Relaxed structures from a DFT study of perovskite BaZrO3 with 1 Ga for Zr and 1 Ta for Zr in 8 formula units; lowest arrangement found, stress-free

They can include metastable forms, forms that only their symmetry keeps from distorting, and reference structures, such as a clean host or a free molecule. Many lattices were held, and may come from another functional. Learned potentials proposed many of the starting structures, and made any amorphous part.

A crystal, started in the perovskite structure (Ba8GaTaZr6O24), loosely relaxed in PBEsol with the lattice free:
{"group": "C2/m", "cell": {"a": 11.704, "b": 11.692, "c": 8.315, "beta": 90.01}, "sites": [["Ba", "4i", 0.2448, 0, 0.7427], ["Ba", "4i", 0.2451, 0, 0.2559], ["Ba", "8j", 0.0003, 0.2461, 0.7435], ["Ga", "2c", 0, 0, 0.5], ["O", "4i", 0.0041, 0, 0.2391], ["O", "4i", 0.0185, 0.5, 0.2503], ["O", "8j", 0.1212, 0.1211, 0.9955], ["O", "8j", 0.1221, 0.1221, 0.5039], ["O", "8j", 0.1251, 0.3746, 0.5179], ["O", "8j", 0.1256, 0.374, 0.9809], ["O", "8j", 0.2389, 0.2566, 0.2493], ["Ta", "2a", 0, 0, 0], ["Zr", "2b", 0, 0.5, 0], ["Zr", "2d", 0, 0.5, 0.5], ["Zr", "4e", 0.25, 0.25, 0], ["Zr", "4f", 0.25, 0.25, 0.5]]}

A crystal, started in the perovskite structure (Ba8GaTaZr6O24), loosely relaxed in PBEsol with the lattice free:
{"group": "Pm-3m", "cell": {"a": 8.286}, "sites": [["Ba", "8g", 0.2426, 0.2426, 0.2426], ["Ga", "1a", 0, 0, 0], ["O", "6e", 0, 0, 0.2472], ["O", "6f", 0.2582, 0.5, 0.5], ["O", "12h", 0, 0.2511, 0.5], ["Ta", "1b", 0.5, 0.5, 0.5], ["Zr", "3c", 0, 0.5, 0.5], ["Zr", "3d", 0, 0, 0.5]]}

A crystal, started in the perovskite structure (Ba8GaTaZr6O24), relaxed in PBEsol with the lattice free:
{"group": "P4/m", "cell": {"a": 8.274, "c": 8.299}, "sites": [["Ba", "8l", 0.2424, 0.7568, 0.2449], ["Ga", "1a", 0, 0, 0], ["O", "2g", 0, 0, 0.2466], ["O", "2h", 0.5, 0.5, 0.2405], ["O", "4i", 0, 0.5, 0.2489], ["O", "4j", 0.0048, 0.7515, 0], ["O", "4j", 0.2584, 0.4944, 0], ["O", "4k", 0.0246, 0.2501, 0.5], ["O", "4k", 0.2508, 0.5262, 0.5], ["Ta", "1c", 0.5, 0.5, 0], ["Zr", "1b", 0, 0, 0.5], ["Zr", "1d", 0.5, 0.5, 0.5], ["Zr", "2e", 0, 0.5, 0], ["Zr", "2f", 0, 0.5, 0.5]]}

A crystal, started in the perovskite structure (Ba8GaTaZr6O24), relaxed in r2SCAN+rVV10 with the lattice free:
{"group": "P4/m", "cell": {"a": 8.312, "c": 8.306}, "sites": [["Ba", "8l", 0.2429, 0.7571, 0.2457], ["Ga", "1a", 0, 0, 0], ["O", "2g", 0, 0, 0.2454], ["O", "2h", 0.5, 0.5, 0.24], ["O", "4i", 0, 0.5, 0.2487], ["O", "4j", 0.0001, 0.7517, 0], ["O", "4j", 0.259, 0.4999, 0], ["O", "4k", 0.0007, 0.2501, 0.5], ["O", "4k", 0.2508, 0.5007, 0.5], ["Ta", "1c", 0.5, 0.5, 0], ["Zr", "1b", 0, 0, 0.5], ["Zr", "1d", 0.5, 0.5, 0.5], ["Zr", "2e", 0, 0.5, 0], ["Zr", "2f", 0, 0.5, 0.5]]}

A crystal, started in the perovskite structure (Ba8GaTaZr6O24), relaxed in LDA with the lattice free:
{"group": "P4/m", "cell": {"a": 8.204, "c": 8.244}, "sites": [["Ba", "8l", 0.2423, 0.7568, 0.2445], ["Ga", "1a", 0, 0, 0], ["O", "2g", 0, 0, 0.2463], ["O", "2h", 0.5, 0.5, 0.2408], ["O", "4i", 0, 0.5, 0.249], ["O", "4j", 0.0057, 0.7523, 0], ["O", "4j", 0.2581, 0.4932, 0], ["O", "4k", 0.0297, 0.2501, 0.5], ["O", "4k", 0.2508, 0.5317, 0.5], ["Ta", "1c", 0.5, 0.5, 0], ["Zr", "1b", 0, 0, 0.5], ["Zr", "1d", 0.5, 0.5, 0.5], ["Zr", "2e", 0, 0.5, 0], ["Zr", "2f", 0, 0.5, 0.5]]}
